DFT results

Sc2CoIn in P4/mmm
functional: GGA-PBEsol
remark: the magnetic order is undecided
magnetic moment: 0.12 μB per atom

Ti5Sr4P2O9 in P4/mmm, No. 123
functional: r²SCAN
density: 4.83 g/cm³
energy above competing phases: 17 meV/atom
cohesive energy: 6.04 eV/atom
states at Fermi level: 0.29 per eV per atom

AlAg2Ti2 in I4/mmm, No. 139
functional: r²SCAN, for the best-conducting or the mean polarisation
remark: above a zero of ε1 at 0.79 eV that is too damped to count
energy of the lowest plasmon for the best-conducting or the mean polarisation: 11.99 eV

KGa2Al2 in I4/mmm
functional: phonons alone in r²SCAN, at 300 K
mean free path of electrons at 300 K in r2SCAN: 15.6 nm